Calculated properties

At the PBEsol level, tetragonal Ga2AlP3 (space group #119) shows an elastic constant C33 of 132.3 GPa, an elastic constant C44 of 64.52 GPa, a Poisson's ratio (Hill average) of 0.253, a Vickers hardness (empirical estimate) of 7.634 GPa, a longitudinal speed of sound in a polycrystal of 6.564 km/s and a transverse speed of sound in a polycrystal of 3.773 km/s.
According to r2SCAN, trigonal magnesium germanium nitride (space group #156) has an elastic constant C33 of 290.5 GPa, an elastic constant C44 of 60.36 GPa, a Poisson's ratio (Hill average) of 0.269, a longitudinal speed of sound in a polycrystal of 7.568 km/s, a transverse speed of sound in a polycrystal of 4.257 km/s and an elastic Debye temperature of 617.2 K.
According to PBEsol, tetragonal Sn2HfO6 (space group #139) has an elastic constant C33 of 531.9 GPa and an elastic constant C44 of 20.11 GPa.
At the rVV10 level, hexagonal ordered W0.25Mo0.75Se2 (space group #187) shows an elastic constant C33 of 55.19 GPa, an elastic constant C44 of 13.93 GPa and a Poisson's ratio (Hill average) of 0.239.
At the r2SCAN level, trigonal Pb3SSeTe (space group #156) shows an elastic constant C33 of 71.53 GPa, an elastic constant C44 of 43.06 GPa, a Poisson's ratio (Hill average) of 0.260, a longitudinal speed of sound in a polycrystal of 3.330 km/s, a transverse speed of sound in a polycrystal of 1.898 km/s and an elastic Debye temperature of 201.7 K.
According to rev-vdW-DF2, WMoTe4 (space group P-6m2) has an elastic constant C33 of 46.72 GPa and an elastic constant C44 of 20.81 GPa.
At the PBE+D3 level, defect chalcopyrite CdGa2Se4 (space group I-4) shows an elastic constant C33 of 50.20 GPa, an elastic constant C44 of 27.13 GPa, a Poisson's ratio (Hill average) of 0.283, a longitudinal speed of sound in a polycrystal of 3.474 km/s, a transverse speed of sound in a polycrystal of 1.911 km/s and an elastic Debye temperature of 213.7 K.
At the PBE level, tetragonal AlGa2N3 (space group #119) shows an elastic constant C33 of 258.9 GPa and an elastic constant C44 of 154.7 GPa.